Calculated properties

Crystal  Symmetry  Case  Method  Remark  Result  expt.
ScGaSe2Te  R3m  -  r2SCAN+D3(BJ)  -  average volume per atom 24.4 Å3/atom  -
YScGaN3  P3m1  -  DFT (PBE)  -  hole effective mass (harmonic mean over directions) 0.637 m0  -
In3ClBr2  P-6m2  -  PET-OMat-S (machine-learned potential)  -  GH 3.44 GPa; modulus of elasticity (Hill average) 9.65 GPa; single-crystal elastic constant C11 18.13 GPa; single-crystal elastic constant C12 15.15 GPa; single-crystal elastic constant C13 15.06 GPa; single-crystal elastic constant C33 26.70 GPa  -
ordered Sc0.4Ga0.4Al0.2N  I-4m2  -  DFT (PBEsol)  -  effective mass of electrons 0.33 m0  -
Al4Se3S  P3m1  on the lattice of Ga4Se3S  r2SCAN+D3(BJ)  -  hole effective mass (harmonic mean over directions) 0.485 m0  -
Hf2ZrTaO8  Pmm2  +1% biaxial strain in the (001) plane  DFT (PBE)  -  average volume per atom 11.3 Å3/atom  -
NaCrN2  I-42d  +1.6% biaxial strain in the (001) plane  AM05  -  total magnetic moment per atom 0.21 μB/atom  -
Li2ZrMoO4  P-6m2  -3% biaxial strain in the (0001) plane  DFT (PBEsol)  doubtful  ⟨σ∥⟩ (tension positive) -11.13 GPa  -
TiGeO4  Cmmm  -1.6% biaxial strain in the (001) plane  DFT (PBE)  without LO-TO splitting  highest phonon wavenumber at q = 0 (without LO–TO splitting) 801 cm-1  -
Pb2SnSe2Te  Imm2  -  LAK  doubtful: it includes the strain energy of another functional's geometry  formation enthalpy -0.44 eV per atom  -
HfTi4N5  I4/m  -3% biaxial strain in the (100) plane  PET-OMat-S (machine-learned potential)  -  strain energy 34.58 meV/atom; ⟨σ∥⟩ (tension positive) -19.52 GPa  -
Hg2AsF  P-6m2  +1.5% biaxial strain in the (0001) plane, other dimensions held  DFT (PBE)  doubtful  strain energy 3.450 meV/atom  -
titanium orthosilicate  Cmmm  -1% biaxial strain in the (001) plane  rigid-ion Morse (force field)  without LO-TO splitting  highest phonon wavenumber at q = 0 (without LO–TO splitting) 972 cm-1  -
ordered SnS0.5Se0.5  -  freestanding sheet  HSE03  doubtful: the k-points may have missed a band edge, or a crossing of bands  ionization potential (IP) 4.43 eV  -
ZrTiSi2  P21/m  +3% biaxial strain in the (100) plane  DFT (PBE)  -  computed energy band gap 0.00 eV  -
pyrochlore lanthanum dititanate  Fd-3m  +1% biaxial strain in the (001) plane  MS2  -  computed energy band gap 3.16 eV  unstrained La2Ti2O7 (monoclinic perovskite, P21): band gap = 3.8 eV
HfW3Ge2Si6  Cm  -  DFT (PBE)  doubtful: it includes the strain energy of another functional's geometry  formation enthalpy -0.23 eV per atom  -
rock-salt sodium fluoride  -  +3% shear strain between [001] and [110]  MACE-MPA-0 (machine-learned potential)  -  strain energy 1.032 meV/atom; stress in shear 0.819 GPa  -
MgZrBi2  R-3m  -1% uniaxial strain along [0001]  DFT (PBE)  -  density of states within about 0.2 eV of the Fermi energy 0.409 states/eV per atom; mean Fermi speed 4.978 10⁵ m/s  -
Sn2Sb2Se5  Cm  -1% uniaxial strain along [100]  DFT-LDA  -  strain energy 0.517 meV/atom; applied uniaxial stress (σ > 0 for tension) -0.605 GPa  -
Ba2OBr2  Ibam  -  MACE-MPA-0 (machine-learned potential)  -  frequency of the lowest Γ-point optical mode (negative values denote imaginary frequencies) 42.28 cm-1  -
B2NP  P-6m2  -  rev-vdW-DF2  -  lattice parameter along the a axis 2.922 Å; lattice constant c 6.687 Å; ρ 2.236 g/cc; mean distance to the closest neighbouring atom 1.687 Å  -
α-lithium aluminum hexahydride  -  +3% uniaxial strain along [0001]  DFT (PBE)  -  effective mass of electrons 0.63 m0  -
GaAlBN3  P3m1  -  HSEsol  -  computed energy band gap 4.02 eV  -